1. PbSbS2Br (C2/m, monoclinic), -1% uniaxial strain along [100]: r²SCAN+rVV10 energy relative to the unstrained cell 0.349 meV/atom, uniaxial stress, positive in tension -0.395 GPa
2. La2MgIn9 (P-3m1, trigonal), -3% biaxial strain in the (0001) plane: PET-OMat-S (machine-learned potential) energy relative to the unstrained cell 14.05 meV/atom, mean in-plane stress, positive in tension -3.124 GPa
3. NbVO5 (Cc), +1.5% uniaxial strain along [001]: DFT-PBE energy relative to the unstrained cell 0.734 meV/atom, uniaxial stress, positive in tension 1.590 GPa
4. ordered Ga0.5Al0.5Bi (P-4m2, tetragonal), -1% uniaxial strain along [001]: PET-OMat-S+D3(BJ) (machine-learned potential) energy relative to the unstrained cell 0.345 meV/atom, uniaxial stress, positive in tension -0.351 GPa
5. Hf3Zr2N5 (R-3m), -2.25% biaxial strain in the (0001) plane: MACE-MPA-0 (machine-learned potential) energy relative to the unstrained cell 16.51 meV/atom, mean in-plane stress, positive in tension -10.17 GPa
6. W5Mo2 (I4/mmm, tetragonal), +2.4% biaxial strain in the (001) plane: EAM (force field) energy relative to the unstrained cell 30.02 meV/atom, mean in-plane stress, positive in tension 12.26 GPa
7. MnFe3Co2Ni2 (Fmmm), +2% biaxial strain in the (001) plane, other dimensions held: PET-OMat-S (machine-learned potential) energy relative to the unstrained cell 10.87 meV/atom, mean in-plane stress, positive in tension 7.222 GPa
8. HfTiGe2 (Pmma), -1.2% uniaxial strain along [001]: DFT-PBE (remark: doubtful) energy relative to the unstrained cell 0.693 meV/atom, uniaxial stress, positive in tension -0.999 GPa
9. Hg3SSeTe (P3m1), +1.6% biaxial strain in the (0001) plane: Stillinger-Weber (force field) energy relative to the unstrained cell 3.571 meV/atom, mean in-plane stress, positive in tension 1.245 GPa
10. ordered PtS0.75Se0.75Te0.5 (Pm, monoclinic), +3% uniaxial strain along [100]: PBE+D3(BJ) energy relative to the unstrained cell 2.186 meV/atom, uniaxial stress, positive in tension 1.148 GPa
11. ordered BaZr0.5Ti0.5O3 (P4/mmm, tetragonal), +1% uniaxial strain along [110]: PET-MAD-S 1.6 (machine-learned potential) energy relative to the unstrained cell 1.115 meV/atom, uniaxial stress, positive in tension 2.557 GPa
12. cinnabar-type HgSe, +1.5% biaxial strain in the (0001) plane: PBE+D3(BJ) energy relative to the unstrained cell 1.331 meV/atom, mean in-plane stress, positive in tension 0.536 GPa
13. ordered WSe1.75Te0.25 (P3m1, trigonal), +2% biaxial strain in the (0001) plane: GFN1-xTB (tight binding) energy relative to the unstrained cell 8.932 meV/atom, mean in-plane stress, positive in tension 3.653 GPa
14. Mo6PtAl (Pm-3), +0.8% biaxial strain in the (110) plane: PET-OMat-S (machine-learned potential) energy relative to the unstrained cell 1.826 meV/atom, mean in-plane stress, positive in tension 2.346 GPa
15. orthorhombic-I HfO2, +1.6% biaxial strain in the (100) plane, other dimensions held: DFT-PBEsol (remark: doubtful) energy relative to the unstrained cell 7.965 meV/atom
16. ordered Sn0.5Ge0.5Se (Pm, monoclinic), +3.6% shear strain between [001] and [010]: DFT-PBEsol energy relative to the unstrained cell 1.270 meV/atom, shear stress 0.451 GPa
17. MgCd2Zn3Se6 (P31m, trigonal), -1.2% uniaxial strain along [1-100]: PET-OMAD-S+D3(BJ) (machine-learned potential) energy relative to the unstrained cell 0.591 meV/atom, uniaxial stress, positive in tension -0.657 GPa
18. Fe2CoNiB2 (Pma2, orthorhombic), +1.5% biaxial strain in the (001) plane, other dimensions held: PET-OMat-S (machine-learned potential) energy relative to the unstrained cell 6.060 meV/atom, mean in-plane stress, positive in tension 7.051 GPa
19. Li16Nb2N8O (R-3, rhombohedral), -1.6% biaxial strain in the (0001) plane: PET-OMat-S (machine-learned potential) energy relative to the unstrained cell 2.502 meV/atom, mean in-plane stress, positive in tension -2.573 GPa
20. MoW3 (Fm-3m), +2% biaxial strain in the (001) plane, other dimensions held: DFT-PBEsol energy relative to the unstrained cell 25.04 meV/atom, mean in-plane stress, positive in tension 13.34 GPa
21. AgCuAl2 (P-6m2, hexagonal), -1.5% biaxial strain in the (0001) plane, other dimensions held: PET-MAD-S 1.6 (machine-learned potential) energy relative to the unstrained cell 4.934 meV/atom, mean in-plane stress, positive in tension -3.671 GPa
22. K2SnCl6 (P2_1/c, monoclinic), +2.4% biaxial strain in the (010) plane, other dimensions held: DFT-PBEsol energy relative to the unstrained cell 1.685 meV/atom, mean in-plane stress, positive in tension 0.489 GPa
23. SrNiSnH (P4/nmm, tetragonal), -2.4% biaxial strain in the (100) plane: PET-OMat-S (machine-learned potential) energy relative to the unstrained cell 5.042 meV/atom, mean in-plane stress, positive in tension -1.716 GPa
24. CuCr2Se4 (Fd-3m), +1.6% uniaxial strain along [001], other dimensions held: CHGNet 0.3.0 (machine-learned potential) energy relative to the unstrained cell 1.393 meV/atom, uniaxial stress, positive in tension 1.261 GPa
25. ordered Cd0.5Zn0.5S (P3m1, trigonal), +1.5% uniaxial strain along [1-100], other dimensions held: PET-MAD-S 1.6 (machine-learned potential) energy relative to the unstrained cell 1.357 meV/atom, uniaxial stress, positive in tension 1.317 GPa
26. BiSbTe3 (R3m, rhombohedral), +1.5% shear strain between [11-20] and [1-100]: SevenNet-0+D3(BJ) (machine-learned potential) energy relative to the unstrained cell 0.353 meV/atom, shear stress 0.232 GPa
27. TiTa3Nb2C3 (Cm, monoclinic), +2% biaxial strain in the (001) plane, other dimensions held: PET-OMat-S (machine-learned potential) energy relative to the unstrained cell 17.45 meV/atom, mean in-plane stress, positive in tension 9.513 GPa
28. Ga4N3Cl3, sheet, +1% uniaxial strain along a shortest lattice vector: PET-OMat-S+D3(BJ) (machine-learned potential) energy relative to the unstrained cell 1.068 meV/atom, uniaxial stress, positive in tension 1.246 N/m
29. ordered Ta0.5Nb0.5As0.5P0.5 (Imm2, orthorhombic), +3% uniaxial strain along [100]: PET-MAD-S 1.6 (machine-learned potential) energy relative to the unstrained cell 10.29 meV/atom, uniaxial stress, positive in tension 6.639 GPa
30. wurtzite Si0.5Ge0.5 (P6_3mc, hexagonal), +2.4% uniaxial strain along [11-20]: PET-OMAD-S (machine-learned potential) energy relative to the unstrained cell 4.184 meV/atom, uniaxial stress, positive in tension 2.650 GPa
31. MgZnO2 (C2/m), -1% uniaxial strain along [001]: MACE-MPA-0 (machine-learned potential) energy relative to the unstrained cell 0.721 meV/atom, uniaxial stress, positive in tension -2.339 GPa
32. 33R-SiC (R3m, rhombohedral), +3% uniaxial strain along [11-20], other dimensions held: PET-OMat-S (machine-learned potential) energy relative to the unstrained cell 13.35 meV/atom, uniaxial stress, positive in tension 13.11 GPa